Calculated properties

a mean-field microkinetic model on r²SCAN+rVV10//rev-vdW-DF2 (worse than guessing on published processes) run on thermal ALD sequence NiCl2 → SiCl4 → H2 for NiSi on NiSi(010) with mixed Ni/Si termination, axes b < a < c, doses: 10 Pa for 2 s then 100 Pa for 10 s then 100 Pa for 10 s, with 5 s purges (remark: this model missed its lab check; growth may be false or begin too cold, as the functionals may put it too far downhill; growth from the precursor alone may be false; saturation is unsure, as dense layers rebuild the surface; self-limited growth, off the film's composition, with solid NiCl2 favoured) finished: net Ni growth per cycle (200 °C) = 1.6 atoms/nm², net Si growth per cycle (200 °C) = 0.00 atoms/nm²